First-principles data

isolated slab with 5 metal-atom layers built from bulk P21/c ZrO2 in the (100) orientation, bare surfaces | one-shot HSE06 on r2SCAN+rVV10 orbitals and geometries (remark: not checked against measurements; the k-mesh can miss a band edge) | bulk-referenced EA on the higher-vacuum-level side of the slab 3.19 eV | χ (bulk CBM, lower-E_vac side) 2.92 eV
isolated slab with 8 metal-atom layers built from bulk P21/c HfO2 in the (011) orientation, 37 Å² surface cell, 2 H2O added to each of the top and bottom faces | one-shot HSE06 on r2SCAN+rVV10 orbitals and geometries (remark: not checked against measurements; sensitive to the arrangement of H; the k-mesh can miss a band edge) | EA (bulk band edge, mean of both faces) 1.77 eV
unsupported 8-cation-layer (111) slab cleaved from ferroelectric o-Hf0.5Zr0.5O2 (Pca21), polarized along c, alternating planes of hafnium and zirconium, F⁻ attached to the positive face and fluorine substituted for oxygen on the negative face, 1 of each per 45 Å² | r2SCAN+rVV10 (remark: not checked against measurements; the k-mesh can miss a band edge) | χ (bulk CBM, P⁺ surface) 3.22 eV | electron affinity E_vac − E_C (bulk E_C, surface with negative bound polarization charge) 2.51 eV
2-cation-layer brookite TiO2(111) slab in vacuum, Miller indices referred to a 9.2 × 5.4 × 5.1 Å cell, clean surface | one-shot HSE06 on r2SCAN+rVV10 orbitals and geometries (remark: not checked against measurements; one-shot gaps come out too wide in this compound; the k-mesh can miss a band edge) | electron affinity E_ea of the termination with the higher vacuum energy 3.76 eV | χ (surface with lower E_vac) 3.65 eV | computed bandgap (counting any surface states) 4.71 eV